TiB2 [P6/mmm, No. 191], AlB2-type, uniaxial tension along [10-10], other stress components relaxed | DFT (r2SCAN) | transverse strain perpendicular to the loading direction and to [-12-10] at 1% tensile strain: -0.2 % | transverse strain perpendicular to the loading direction and to [-12-10] at 2.5% tensile strain: -0.5 % | transverse strain perpendicular to the loading direction and to [-12-10] at 5% tensile strain: -0.9 % | transverse strain perpendicular to the loading direction and to [-12-10] at 7.5% tensile strain: -1.4 % | transverse strain perpendicular to the loading direction and to [-12-10] at 10% tensile strain: -1.8 % | transverse strain perpendicular to the loading direction and to [-12-10] at 12.5% tensile strain: -2.3 %
amorphous ternary oxide containing indium and gallium in a mole ratio of 1 to 1, O atom (bonded to 2 In and 1 Ga; 3.39 Å from the defect) at interstitial H (charge -1; as H on metal; nearest metals In at 1.8 Å, In at 2.0 Å, Ga at 3.1 Å, Ga at 3.5 Å and Ga at 3.7 Å) | LAK on r2SCAN geometries (remark: such values missed their lab check; a learned potential made the glass; usually not the lowest form at this charge) | ¹⁷O quadrupolar coupling constant C_Q: 4.97 MHz
cerium-doped cubic SrTiO3 (space group Pm-3m), 6.25% Sr-site substitution, 1.0×10²¹ cm⁻³, periodically repeated neutral dopants, lattice constants fixed at the undoped r2SCAN values, no SOC | TASK on r2SCAN geometries (remark: the same calculation in HSE06 missed its lab check; forms that distort the whole host were lower) | computed ΔE_g on doping (host-like band edges): 0.137 eV
gaseous Co(allyl), name: (allyl)cobalt | G0W0@ωB97X-D3(BJ)//ωB97X-D3(BJ) (remark: not checked against measurements) | binding energy of occupied level 13, counted from the highest, with levels of like energy grouped: 14.1 eV | binding energy of occupied level 14, counted from the highest, with levels of like energy grouped: 15.7 eV | binding energy of occupied level 15, counted from the highest, with levels of like energy grouped: 18.0 eV | binding energy of occupied level 16, counted from the highest, with levels of like energy grouped: 21.0 eV | binding energy of occupied level 17, counted from the highest, with levels of like energy grouped: 24.5 eV
(101) face of α-cristobalite (SiO2) bearing 4.9 single silanols (≡Si–OH) per square nanometre, reaction O-Ta(NMe2)4* → O-Ta(NMe2)2(NMeCH2)* + HNMe2 (hydrogen transfer between ligands; following O-H* + Ta(NMe2)5 → O-Ta(NMe2)4* + HNMe2; the grafted Ta is bonded to one O of the surface), A_cell = 1.63 nm² | r2SCAN+rVV10 | length of the newly formed Ta–C bond in the product: 2.17 Å
amorphous In2O3, O atom (bonded to 4 In at 2.13 to 2.27 Å), undefected host, quenched structure no. 5 | r2SCAN with semicore states (remark: such values missed their lab check; a learned potential made the glass) | ¹⁷O quadrupolar coupling constant C_Q: 1.69 MHz
Ru(MeCp)2 adsorbed on Ru(0001) precovered with 7.5 CO per nm², 1.59 nm² cell | optB88-vdW//rev-vdW-DF2 (remark: the same calculation in rev-vdW-DF2 missed its lab check on clean surfaces) | adsorption energy (negative values indicate binding): -1.55 eV | change in E_ads with respect to the pristine surface (positive = less strongly bound): -0.29 eV
bare tetragonal SrTiO3(001), SrO-ended, ordered monolayer of the thiol C6H6S (R-SH → RS* + H*, R = phenyl, H* on a surface anion), 2.2 molecules per nm², 2 per cell | BEEF-vdW on rev-vdW-DF2 geometries (remark: not checked against measurements) | grafting energy per molecule from the vapour onto the ungrafted surface (favourable when negative): -1.86 eV
V_O in a-In-Hf-O (In:Hf = 5:1), site mean | HSE06 (relaxed in HSE06) (remark: a learned potential made the glass; not checked against measurements; the RPA puts such levels lower in energy; leaves out sites that trap nothing, so probably too deep for the whole film; some of its traps are shallow in r2SCAN, and may ionise in a larger cell) | (0/+2) transition level below the conduction band: -0.40 eV | trap depth below E_C of the (+2/0) level, after any downhill migration hop in each charge state: -0.55 eV
a-Al2O3/a-InGa3Zn2O8 stack, added N atom (bonded to 1 H at 1.01 Å and 3 Al at 1.81 to 1.94 Å; 0.8 Å into the amorphous Al2O3 from the interface) at an O vacancy with added NH (charge 0; 0.6 Å into the amorphous Al2O3 from the interface) in a stack | PBEsol ΔSCF on HSE06 geometries (remark: atoms' shifts narrowly missed their lab check; one small model of the interface; includes a wider rearrangement of the stack) | core-level N 1s binding energy (on a scale that puts the mean O 1s line of the amorphous Al2O3 at 531 eV, calibrated to one measured line of each element): 397.24 eV
4H-SiC [P63mc], P on Si's site next to interstitial F, 4H polytype, charge 0, Cs symmetry, local vibrational mode: the 2nd highest of 2 found about its light atoms, mostly of atoms other than the defect's P and F, in a phonon gap | RPBE at r2SCAN's lattice (remark: its lab check passed, but had no case like this; further local modes may be missing) | harmonic vibrational wavenumber: 669 cm^-1
the reaction MoO2Cl2* → MoO2Cl* + Cl* on Si-terminated Mo3Si(110) precovered with 3.7 N(CH3)2 per nm², 1.35 nm² cell | RPBE//rev-vdW-DF2 (remark: the layer rearranges into a higher form than its reference, and a lower one may exist; the search may have missed a lower arrangement of the layer; the reactant is unbound in this method, so this means little) | E_TS − E_IS, with the adsorbed reactant as initial state: 0.60 eV